InCu4Mg in F-43m, No. 216, (100)-oriented surface, top layer a half-occupied layer of Mg, then 2 Cu
functional: r2SCAN
workfunction: 4.0 eV

Pd2ZrGa in Fm-3m, (110) surface, ending in Pd2ZrGa over Pd2ZrGa
functional: r2SCAN
workfunction: 4.0 eV

kesterite SnBeCu2Se4, (103)-oriented surface, top layer Se, then Be
functional: r2SCAN
workfunction: 5.4 eV

Y2Rh3Ge5 in Ibam, (110) surface, ending in Y over Rh
functional: r2SCAN
workfunction: 3.7 eV

FeB-type ThSi, (001)-oriented surface, top layer ThSi, then ThSi
functional: r2SCAN
workfunction: 3.1 eV

VBaN2 in Cmce, No. 64, (021)-oriented surface, top layer VN2, then BaV
functional: r2SCAN
workfunction: 2.9 eV

MgPt7Ge2 in I4/mmm, (101) surface, ending in half a plane of Pt over Pt and Ge
functional: r2SCAN
workfunction: 5.0 eV

IrRhMo2 in Pmm2, No. 25, (011)-oriented surface, top layer Mo, then Rh
functional: r2SCAN
workfunction: 4.4 eV

CrLaGe3 in P6_3/mmc, No. 194, (10-11)-oriented surface, top layer 2 Ge, then Cr
functional: r2SCAN
workfunction: 4.8 eV

pilsenite (Bi4Te3) in R-3m, (10-14) surface, ending in Bi over Bi
functional: r2SCAN+rVV10
workfunction: 4.2 eV

Bi5MgLa3 in P6_3/mcm, No. 193, (10-11)-oriented surface, top layer a half-occupied layer of LaBi, then Bi
functional: r2SCAN+rVV10
workfunction: 3.9 eV

Co12Ca2P7 in P-6, No. 174, (10-10)-oriented surface, top layer Co, then P and Ca
functional: r2SCAN
workfunction: 3.5 eV

Sr2Au3Ga4Si in P-4m2, (100) surface, ending in SrAuGa2Si over SrAu2Ga2
functional: r2SCAN
workfunction: 3.7 eV

MnFeCo6 in Amm2, (011) surface, ending in half a plane of Co over 2 Co and FeCo
functional: r2SCAN
workfunction: 4.5 eV

LaCuIn in P-62m, (0001) surface, ending in Cu2In3 over La3Cu
functional: r2SCAN
workfunction: 4.3 eV

Al2ZnPt2NiZr3 in Amm2, No. 38, (010)-oriented surface, top layer Al, then ZrNiZn
functional: r2SCAN
workfunction: 4.1 eV